Computed values

HfTiO4 (P2/c), (010) surface, ending in 2 O over Hf, from the bulk band edges | hybrid DFT (HSE06) | electron affinity 4.26 eV
AlMnLa3S7 (11-20) (P63), outermost layer La, subsurface LaS2 | DFT (r2SCAN) | mean surface energy 0.77 J/m² | filled surface states above valence top 0.24 eV | mean tensile surface stress averaged over directions 0.3 N/m